- Ta2Nb2AsBi3 in Pmm2, No. 25: r²SCAN+D3(BJ)-ATM+SOC (remark: doubtful: it includes the strain energy of another functional's geometry) formation energy per atom 0.17 eV atom⁻¹
- Cd3Sn in Pm-3m: MS-B86bl formation energy per atom 0.05 eV atom⁻¹
- Cu4In3AuSn4 intermetallic in I-42m, No. 121: DFT (PBEsol) formation energy per atom -0.03 eV atom⁻¹
- Ba2FeLi intermetallic in R3m, No. 160: DFT (PBEsol) formation energy per atom 0.48 eV atom⁻¹